DFT results

[DFT (PBEsol)] SnLaO, slab model of the (100) surface, about 10 Å thick, orientation given in the ordered crystal's axes, with lutetium in place of the outermost lanthanum: mean nearest-neighbour distance = 2.465 Å, vertical height h between the lowest and highest atoms = 7.957 Å, minimum distance d_min from a substitution site to any atom in the rest of the slab = 2.079 Å
[PBEsol+DMFT] Ba2NiO4 (I4/mmm): maximum long-time d-shell magnetic moment in the paramagnetic phase = 0.186 Bohr magnetons, maximum equal-time d-shell moment = 1.237 Bohr magnetons
[MACE-MPA-0 (machine-learned potential)] Ta3Sr4NaO12 (Im-3m): incompressibility = 129 GPa
[r2SCAN meta-GGA] VTi2HfO8 (001) surface (Immm), film 9.9 angstroms in thickness: valence band maximum below the vacuum level = 5.90 eV